When the band of the Si-O stretch of O bonded to Hf and Si (mixed with the Hf-O stretch of O bonded to Hf and Si; O-C stretch of CH3 bonded to O; one mode per cell) at the reacting site before the step O-Hf(OMe)3* + H2O → O-Hf(OH)(OMe)2* + MeOH (earlier: Hf(OMe)4 monomer binds at O-H and loses OMe as MeOH) on alpha-cristobalite SiO2 (101) surface carrying 4.9 × 10¹⁴ single silanols/cm² (1.6 nm² cell) is calculated with DFT (PBEsol) (remark: not checked against measurements; rough, from few k-points), the infrared intensity (per cell, summed over both in-plane directions) is 190 km/mol.
When the band of the rock of NH2 bonded to Si (one mode per cell) at the reacting site after the step N-H* + SiH3(NiPr2) → N-SiH3* + HNiPr2 on β-Si3N4(0001) surface terminated with 6.0 NH2 and 6.0 NH per nm² (1.5 nm² cell) is calculated with r2SCAN+rVV10 (remark: not checked against measurements; the product may have lower forms), the infrared intensity (per cell, field normal to the surface) is 0.6 km/mol.
When the band of the rock of SiH3 bonded to Ge (2 modes per cell) at the reacting site before the step SiH3* → SiH* + H2(g) (at two bonded surface atoms (Ge-SiH3 and Ge-H)) on otherwise hydrogen-covered silicon (110) face (1.3 nm² cell) is calculated with r2SCAN+rVV10 (remark: not checked against measurements), the infrared intensity (per cell, field normal to the surface) is 1.9 km/mol.